amorphous oxide of In and Ga in the atomic ratio 2:1, Ga atom (bonded to 4 O; 3.40 Å from the defect) at interstitial H (charge -1; as H on metal; nearest metals In at 1.7 Å, In at 2.7 Å, In at 2.9 Å, In at 3.3 Å and In at 3.4 Å) by DFT (r2SCAN) (remark: such values missed their lab check; a learned potential made the glass; usually not the lowest form at this charge; includes a lasting rearrangement of the glass) → quadrupole coupling C_Q of ⁷¹Ga 15.8 MHz, field-gradient asymmetry η 0.50
amorphous oxide of Ga and Zn in the atomic ratio 2:1, Ga atom (bonded to 4 O at 1.83 to 1.90 Å), sample 4, generated by quenching, no defect introduced by LAK on r2SCAN geometries (remark: such values missed their lab check; a learned potential made the glass) → quadrupole coupling C_Q of ⁷¹Ga 19.2 MHz
amorphous oxide of Ga and Zn in the atomic ratio 1:1, Ga atom (bonded to 4 O; 3.52 Å from the defect) at an O vacancy with one H 2.5 Å away (charge -1; as H on metal; the missing O was bonded to 1 Ga and 2 Zn; the metals nearest to the vacant site are Ga at 1.6 Å, Zn at 1.7 Å, Zn at 2.2 Å, Ga at 2.9 Å and Ga at 3.3 Å) by DFT (r2SCAN) (remark: such values missed their lab check; a learned potential made the glass; metals trap two of the electrons) → quadrupole coupling C_Q of ⁷¹Ga 13.6 MHz, field-gradient asymmetry η 0.41
amorphous oxide of Ga and Zn in the atomic ratio 5:1, Ga atom (bonded to 5 O at 1.89 to 2.18 Å), sample 5, generated by quenching, no defect introduced by LAK on r2SCAN geometries (remark: such values missed their lab check; a learned potential made the glass) → quadrupole coupling C_Q of ⁷¹Ga 12.7 MHz
amorphous oxide of In and Ga in the atomic ratio 1:5, Ga atom (bonded to 5 O; 3.43 Å from the defect) at an O vacancy holding one H (charge +1; as H on metal; the missing O was bonded to 3 Ga; nearest metals Ga at 1.7 Å, Ga at 2.1 Å, Ga at 2.2 Å, Ga at 3.4 Å and Ga at 3.6 Å) by DFT (r2SCAN) (remark: such values missed their lab check; a learned potential made the glass; the structure isn't a minimum in HSE06; the sign means little, as η is near 1) → quadrupole coupling C_Q of ⁷¹Ga -18.4 MHz, field-gradient asymmetry η 0.91
amorphous In-Ga oxide (In:Ga = 1:2), Ga atom (bonded to 4 O; 2.79 Å from the defect) at an O vacancy holding two H (charge +2; as one H on metal and a hydroxyl; the missing O was bonded to 3 Ga; nearest metals Ga at 2.0 Å, Ga at 2.1 Å, Ga at 2.3 Å, Ga at 2.8 Å and Ga at 3.1 Å) by HSE06 on r2SCAN geometries (remark: such values missed their lab check; a learned potential made the glass; the sign means little, as η is near 1) → quadrupole coupling C_Q of ⁷¹Ga 21.8 MHz
amorphous InGaZnO_x (In/Ga/Zn molar ratio 3/2/1), Ga atom (neighbours O at 1.87, 1.89, 1.92, 1.94 and 2.02 Å; nearest metal Ga at 3.05 Å; 2.59 Å from the defect) at interstitial H (charge +1; as a hydroxyl; nearest metals Ga at 2.4 Å, Ga at 2.6 Å, Ga at 2.6 Å, In at 2.6 Å and In at 2.9 Å) by DFT (r2SCAN) (remark: such values missed their lab check; a learned potential made the glass) → quadrupole coupling C_Q of ⁷¹Ga 25.7 MHz, field-gradient asymmetry η 0.23
amorphous Ga2O3, Ga atom (bonded to 5 O; 3.23 Å from the defect) at interstitial H (charge +1; as a hydroxyl; nearest metals Ga at 2.4 Å, Ga at 2.5 Å, Ga at 3.0 Å, Ga at 3.1 Å and Ga at 3.2 Å) by HSE06 on r2SCAN geometries (remark: such values missed their lab check; a learned potential made the glass) → quadrupole coupling C_Q of ⁷¹Ga -8.0 MHz
amorphous InGaZnO_x (In/Ga/Zn molar ratio 1/2/1), Ga atom (bonded to 4 O; 3.69 Å from the defect) at an O vacancy (charge +2; the missing O was bonded to 1 In and 3 Ga; nearest metals In at 2.0 Å, Ga at 2.3 Å, Ga at 2.3 Å, Ga at 2.6 Å and Ga at 3.4 Å) by HSE06 on r2SCAN geometries (remark: such values missed their lab check; a learned potential made the glass; includes a lasting rearrangement of the glass) → quadrupole coupling C_Q of ⁷¹Ga 13.2 MHz
amorphous-phase InGaZnO4, Ga atom (bonded to 4 O; 3.23 Å from the defect) at interstitial H (charge +1; as a hydroxyl; nearest metals Ga at 2.5 Å, Ga at 2.5 Å, In at 2.8 Å, In at 2.8 Å and Ga at 3.2 Å) by DFT (r2SCAN) (remark: such values missed their lab check; a learned potential made the glass; includes a lasting rearrangement of the glass) → quadrupole coupling C_Q of ⁷¹Ga -31.8 MHz, field-gradient asymmetry η 0.74
amorphous In-Ga-Zn oxide (In:Ga:Zn = 2:3:1), Ga atom (bonded to 4 O; 3.52 Å from the defect) at an O vacancy (charge +2; the missing O was bonded to 1 In and 2 Ga; nearest metals In at 2.0 Å, Ga at 2.3 Å, Ga at 2.5 Å, Ga at 3.5 Å and Ga at 3.7 Å) by LAK on r2SCAN geometries (remark: such values missed their lab check; a learned potential made the glass; includes a lasting rearrangement of the glass) → quadrupole coupling C_Q of ⁷¹Ga -8.8 MHz
amorphous oxide of In and Ga in the atomic ratio 1:1, Ga atom (neighbours O at 1.82, 1.83 and 1.86 Å; H at 1.60 Å; nearest metal Ga at 3.13 Å; 1.6 Å from the defect) at an O vacancy with one H 2.1 Å away (charge -1; as H on metal; the missing O was bonded to 3 Ga; the metals nearest to the vacant site are Ga at 1.7 Å, In at 1.7 Å, Ga at 2.7 Å, Ga at 3.3 Å and Ga at 3.4 Å) by LAK on r2SCAN geometries (remark: such values missed their lab check; a learned potential made the glass; metals trap two of the electrons, and in HSE06 such forms are almost never as stable as charge +1; includes a lasting rearrangement of the glass) → quadrupole coupling C_Q of ⁷¹Ga -11.4 MHz, field-gradient asymmetry η 0.62
amorphous oxide of Ga and Zn in the atomic ratio 1:5, Ga atom (bonded to 5 O at 1.89 to 2.11 Å), sample 6, generated by quenching, no defect introduced by LAK on r2SCAN geometries (remark: such values missed their lab check; a learned potential made the glass; the sign means little, as η is near 1) → quadrupole coupling C_Q of ⁷¹Ga -23.6 MHz
amorphous InGaZnO_x (In/Ga/Zn molar ratio 1/4/1), Ga atom (bonded to 4 O at 1.81 to 1.87 Å) (the highest in coupling of 3 such), sample 6, generated by quenching, no defect introduced by LAK on r2SCAN geometries (remark: such values missed their lab check; a learned potential made the glass) → quadrupole coupling C_Q of ⁷¹Ga -7.2 MHz
amorphous oxide of Ga and Zn in the atomic ratio 1:2, Ga atom (bonded to 4 O; 2.61 Å from the defect) at interstitial H (charge -1; as a hydroxyl; nearest metals Ga at 2.3 Å, Zn at 2.4 Å, Ga at 2.6 Å, Ga at 2.7 Å and Zn at 2.8 Å) by DFT (r2SCAN) (remark: such values missed their lab check; a learned potential made the glass; it may ionize in a larger cell; metals trap two of the electrons, and in HSE06 such forms are almost never as stable as charge +1) → quadrupole coupling C_Q of ⁷¹Ga 22.6 MHz, field-gradient asymmetry η 0.35